First-principles data

compound  symmetry  system  theory  remark  result
a-SiO2 functionalized with OH at 4.1 groups/nm²  -  Si atom (in C4H11OSi; bonded to O and 2 C, and to O of the surface) of the adsorbed product of the step O-H* + SiMe3(OEt) → O-SiMe2(OEt)* + CH4, coverage 0.69 per nm²  r2SCAN+rVV10  one small patch, and a learned potential made the glass; the surface is metastable, as it has a lower form; the product may have lower forms  bond length Si-O 1.66 Å; shortest bond length Si-C 1.84 Å; longest bond length Si-C 1.85 Å; bond length Si-O (to the surface) 1.65 Å; height above the adsorbate-free surface's top heavy atom 0.8 Å
ZrO2 + 12.5 at.% Nd (cation basis), orthorhombic Pbca, antipolar, with 3.12% of O sites empty to balance the dopant charge  -  stress-free, one quasi-random Zr28Nd4O62 cell  r2SCAN+rVV10  -  volume per cation site 34.80 Å³
amorphous indium gallium zinc oxide with an atomic ratio of In:Ga:Zn = 1:1:2  -  O atom (neighbours Ga at 1.84 Å (which has 4 O), Ga at 1.89 Å (5 O), Zn at 1.92 Å (5 O)), defect-free, quenched sample 2, 1 eV broadening, energy scale calibrated to ZnO's measured peak  r2SCAN with a full core hole  not checked against measurements; a learned potential made the glass  peak cross-section of the O K-edge absorption (1st of 3 peaks) 1.04 Mb; peak cross-section of the O K-edge absorption (2nd of 3 peaks) 1.25 Mb; peak cross-section of the O K-edge absorption (3rd of 3 peaks) 0.37 Mb
α-Al2O3  R-3c  C on O's site, charge 0, spin 1, about C2 symmetry  hybrid DFT (HSE06)  such values missed their lab check; not corrected for spin contamination; values under 150 MHz may be the supercell's  zero-field splitting D (spin-spin part only) 20947 MHz; size of the zero-field splitting E (spin-spin part only) 116 MHz
adsorbate-free W (110) facet  -  Cl atom (bonded to 3 W of the surface; one of 4 alike) of the adsorbed product of the step MoCl3* → MoCl2* + Cl* (earlier: MoCl5 dissociates at its bond to Cl, then the fragment gives Cl to the face), coverage 0.88 per nm²  r2SCAN on r2SCAN+rVV10 geometries  one Cl had left the Mo atom beforehand, which the equation doesn't show; the product may have lower forms  Bader charge of Cl (ground state) -0.63 e; Bader charge of Cl (with the core hole, counting its charge) -0.12 e; adsorbate's gain of Bader electrons with the core hole (which overstates the charge transfer) 0.58; range of the initial-state Cl 2p3/2 shifts over the like atoms (highest less lowest) 0.14 eV
isolated slab with 2 metal-atom layers built from bulk P42/nmc Hf0.5Zr0.5O2 in the (110) orientation  -  indexed on a 3.6 × 3.6 × 5.2 Å cell, Hf and Zr in alternate planes, with 2 H2O taken up on each face per 26 Å² cell  HSE06 on r2SCAN+rVV10 geometries  not checked against measurements; the bare film was held to its symmetry; sensitive to the arrangement of H  change in ionisation energy from the bare film (from the bulk band edge, mean of both faces) -2.91 eV
C in place of one Ti atom in the top plane of the Si/Ti-terminated C54-TiSi2(131) surface  -  axes a < b < c, C relaxes off the site  rev-vdW-DF2  this method missed its lab check on pure metals; metastable, as the impurity lies lower away from the site  substitution energy (C taken from gaseous CH4 minus 2 H2, Ti returned to solid Ti) 4.01 eV; segregation energy (from the like site 4.6 Å deep, negative if this site is favored) -2.17 eV
P42/nmc tetragonal ZrO2, Ga on 6.25% of cation sites, compensating O vacancies on 1.56% of O sites  -  clamped to the polar phase's (001) plane at +1% biaxial strain, in its own lowest orientation, one quasi-random Zr30Ga2O63 cell  r2SCAN+rVV10  not checked against measurements; the tetragonal cell is distorted, and is tetragonal only on average  shortest edge of the pseudocubic cell 5.050 Å; middle edge of the pseudocubic cell 5.101 Å; longest edge of the pseudocubic cell 5.314 Å
elementary step CHNC(CH3)NC* + * → CNC(CH3)NC* + H* on Ru(10-15)  -  -  optB88-vdW//rev-vdW-DF2  the same calculation in rev-vdW-DF2 missed its lab check  activation barrier from the adsorbed reactant 0.47 eV
SiH3SiH2(a) → SiH3(a) + SiH2(a) at the Si-terminated NiSi2(111) surface  -  -  rev-vdW-DF2  -  Si-Si distance in the transition state (breaking bond) 2.53 Å; magnitude of the transition state's imaginary frequency (rigid slab) 136 cm-1; net Bader charge on the adsorbate in the transition state 0.12 e; zero-point correction to the forward barrier -0.03 eV
N_O in amorphous In-Zn oxide (In:Zn = 1:3)  -  at an O site originally bonded to Zn at 1.93 Å, Zn at 1.96 Å, In at 2.17 Å, Zn at 2.19 Å  DFT (r2SCAN)  a learned potential made the glass; not checked against measurements, and a related check on crystals missed; a single hole may be bound too weakly; one site in one model  transition level below conduction band (+1/0) 0.24 eV; transition level below conduction band (0/-1) 0.25 eV; transition level above valence band (+1/0) 0.70 eV; transition level above valence band (0/-1) 0.69 eV
LuTl3 intermetallic  No. 221  r2SCAN structure  PBEsol + Boltzmann transport with a constant mean free path  the same calculation in r2SCAN missed its lab check  ordinary weak-field Hall coefficient at 295 K (negative if electron-like) -0.078 ×10⁻¹⁰ m³/C
PSG with a cation fraction P/(P + Si) of 1/9 (model Si32P4O74)  -  reaction P-O + NH3 → P-NH2 + H-O of one molecule with one P-O bond, at one 1.59 Å bond picked for a low transition state, with the attacked P bonded to 4 O, and the leaving O to 2 P at an angle of 132° to the bond  r2SCAN on r2SCAN+rVV10 geometries  not checked against measurements; the glass is a bond-switching model  energy of the molecule beside the bond before it reacts (relative to the free gas and the empty glass) -0.12 eV
polar orthorhombic (Pca21) Hf0.5Zr0.5O2 with La on 3.12% of the cation sites and F on 1.56% of the anion sites  -  stress-free, one quasi-random Zr16Hf15LaO63F cell  DFT-PBEsol  not checked against measurements  mean optical permittivity 5.29
(100)-oriented β-ZrF4 surface  -  reaction Zr* + 4 F* + 2 PMe3(g) → Zr vacancy + ZrF4(PMe3)2(g) at a top Zr atom (originally bonded to 6 F), 1.54 nm² cell  r2SCAN+rVV10  not checked against measurements  overall reaction energy per atom removed 1.79 eV
gas-phase dissociation SiF3(NEt2) → SiF2(NEt2) + F  -  -  PBE0-D3(BJ)//ωB97X-D3(BJ)  not checked against measurements  bond dissociation energy at 0 K 6.72 eV
amorphous HfO2 capacitor with W(110) electrodes and 6.2 excess O atoms per nm²  -  O atom (bonded to 3 W at 2.09 to 2.15 Å and 1 Hf at 2.25 Å; 1.4 Å outside the electrode's outer plane) in a stack  PBEsol ΔSCF on r2SCAN geometries  atoms' shifts narrowly missed their lab check; one small model of the interface; the stack has a lower, rebuilt form; the oxide's binding energies are probably too high  core-level O 1s binding energy (from the Fermi level, calibrated to one measured line) 531.45 eV
Si_2O≡Si dangling bond near the Si(001)/HfO2 interface  -  0.4 Å into the Si from interface 1, the upper (001) face of Si against HfO2, total charge 0, reaction: Si-H → bare Si + H on a nearby anion  RPBE  one path at one site in one model; the same calculation in HSE06 missed its lab check  forward barrier 1.57 eV
Ru(CH3C(O)CC(CH3)O)(acac)2 adsorbed on Al-terminated RuAl(100)  -  acac: acetylacetonate  rev-vdW-DF2  close to its periodic image, so may depend on the cell's size  net Bader charge on the adsorbate -4.83 e; work function change on adsorption (one adsorbate per 1.61 nm²) -0.04 eV; highest harmonic wavenumber of the adsorbate 3077 cm-1
amorphous In2O3  -  O atom (neighbours In at 2.06 Å (which has 6 O), In at 2.11 Å (6 O), In at 2.17 Å (5 O)), defect-free, quenched sample 3, 1 eV broadening, energy scale calibrated to ZnO's measured peak  r2SCAN with half a core hole  not checked against measurements; a learned potential made the glass  peak cross-section of the O K-edge absorption (1st of 3 peaks) 1.14 Mb; peak cross-section of the O K-edge absorption (2nd of 3 peaks) 0.72 Mb; peak cross-section of the O K-edge absorption (3rd of 3 peaks) 0.79 Mb
fluorine substituting for oxygen in amorphous InGaZnO4 generated with a cooling rate of 3 K/ps  -  -  DD-PBE0  a learned potential made the glass; not checked against measurements; some sites trap no further electrons; some of its traps are shallow in r2SCAN, and may ionise in a larger cell  standard deviation over sites of the transition level (+1/-1) 0.24 eV
reactant complex of the gas-phase ligand exchange NiCp2 + Al(CH3)3 → Ni(CH3)Cp + Al(CH3)2Cp  -  triplet  PW6B95-D3(BJ)//ωB97X-D3(BJ)  not checked against measurements  enthalpy at 298 K relative to the separated reactants -21.6 kJ/mol
Ca+Ta co-substituted GaN in the zinc blende structure (cation site fractions: Ca 33.3%, Ta 16.7%)  -  stress-free, one quasi-random Ga24Ca16Ta8N48 cell  HSE06 on r2SCAN+rVV10 geometries  not checked against measurements  energy relative to the wurtzite phase 52.8 meV per formula unit
gas-phase dissociative ionization e⁻ + ZrCl3(NEtMe) → ZrCl3⁺ + NEtMe + 2 e⁻  -  -  PBE0-D3(BJ)//ωB97X-D3(BJ)  not checked against measurements  thermochemical threshold energy at 0 K 11.59 eV
otherwise H-covered GaN(0001)  -  reaction In(CH3)3(g) + NH2* → NH(In(CH3)2)* + CH4(g) (exchange with a surface group; the two bonds swap partners) at a surface Ga atom, H on three top atoms in four, a neighbouring Ga bears H, 1.05 nm² cell  r2SCAN+rVV10  not checked against measurements; the surface rearranged as it relaxed  reaction energy (from the separated reactants to the separated products) -0.94 eV; reaction energy (from the separated reactants to the adsorbed products, before desorption) -1.25 eV; desorption energy of the gaseous product 0.30 eV
Al(C2H5)Cl adsorbate on Al3Ti(110), Al-terminated  -  -  rev-vdW-DF2  -  net Bader charge on the adsorbate -0.56 e; work function change on adsorption (one adsorbate per 1.4 nm²) 0.08 eV; highest harmonic wavenumber of the adsorbate 2982 cm-1
lanthanum rhodium germanide (LaRhGe3)  No. 107  r2SCAN structure  DFT (r2SCAN)  -  ballistic conductance per area (across the (001) plane) 0.393 ×10¹⁵ S/m²; ballistic conductance per area (across the (100) plane) 0.369 ×10¹⁵ S/m²; ballistic conductance per area (across the (110) plane) 0.363 ×10¹⁵ S/m²; ballistic conductance per area (across the (101) plane) 0.383 ×10¹⁵ S/m²; ballistic conductance per area (across the (111) plane) 0.371 ×10¹⁵ S/m²
polar o-phase of HfO2 (Pca2₁)  -  (111) film at -3% biaxial strain  DFT-PBEsol  not checked against measurements  lattice constant a 5.158 Å; lattice constant b 4.966 Å; lattice constant c 4.996 Å
H2O2 on θ-TaN(0001), clean Ta-terminated slab  -  coverage 1.12 per nm², reacted: split into 2 × OH (on Ta), 1 O-O bond opened  vdW-DF2  the same calculation in r2SCAN+rVV10 missed its lab check; the surface is metastable, as it has a lower form  reactive adsorption energy from the gas (negative if exothermic) -7.98 eV
InMe3 adsorbed on TiN(111), with a full layer of O in the places of the next N  -  coverage 1.08 per nm², intact  vdW-DF2  not checked against measurements; an idealized termination; at best metastable, as a reacted form is lower in r2SCAN+rVV10  adsorption energy (negative if bound) -0.60 eV
SOCl2 adsorbed on Si(100)-(2×1), with one OH and one H on each dimer, and every OH on the same side of the row  -  coverage 0.85 per nm², intact  r2SCAN+rVV10  not checked against measurements; at best metastable, as a reacted form is lower in r2SCAN+rVV10  adsorption energy (negative if bound) -0.53 eV
silicon monovacancy near the interface of SiO2 with the (111) face of silicon  -  0.9 Å into the Si from interface 1, at a site bonded to 1 O + 3 Si, Fermi level at the VBM of Si, against Si  hybrid DFT (HSE06)  one site in one model; probably a metastable form; not checked against measurements  formation energy (charge 0) 3.40 eV